DFT results

Task: estimate the MACE-MPA-0 (machine-learned potential) result for WMn in Pm-3m.
Answer: bulk modulus 233 GPa

Q: What does GGA-PBE give for Si4GeC3 in #215 (-0.5% [111] uniaxial strain) (remark: doubtful)?
A: The density of states within about 0.2 eV of the Fermi level is 0.115 states/eV per atom.

Task: estimate the MACE-MPA-0 (machine-learned potential) result for GeSc2SeTe3 in #44 (-0.75% [001] uniaxial strain).
Answer: energy relative to the unstrained cell 0.226 meV/atom and uniaxial stress, positive in tension -0.342 GPa

Task: estimate the GGA-PBE result for potassium aluminium tetrafluoride in #119.
Answer: computed smallest direct gap 6.429 eV

Task: estimate the DFT-LDA result for ScGa5N6 in #156.
Answer: formation energy -0.98 eV/atom

Task: estimate the HSE06@PBE result for a 2D sheet of Ge2NCl (under an in-plane biaxial strain of +1%).
Answer: electron affinity 3.76 eV

Task: estimate the SCAN result for CdZn3S4 in P3m1 (remark: doubtful: it includes the strain energy of another functional's geometry).
Answer: formation energy -0.91 eV/atom

Task: estimate the GGA-PBEsol result for TiPt3Si4 in #6 (biaxially strained by -2.25% in the (001) plane, cell otherwise fixed).
Answer: density of states within about 0.2 eV of the Fermi level 0.557 states/eV per atom, energy relative to the unstrained cell 20.05 meV/atom and mean in-plane stress, positive in tension -9.912 GPa

Q: What does SevenNet-0 (machine-learned potential) give for TaTiW2 in #47?
A: The formation energy is -0.19 eV/atom.

Task: estimate the PET-OMAD-S (machine-learned potential) result for Na6S5O in #157.
Answer: volume 20.7 Å³/atom

Task: estimate the GGA-PBE result for tin ditelluride in #227.
Answer: density of states within about 0.4 eV of the Fermi level 0.635 states/eV per atom

Task: estimate the optB88-vdW result for Ti4S5Se3 in P3m1 (remark: doubtful: it includes the strain energy of another functional's geometry).
Answer: formation energy -1.26 eV/atom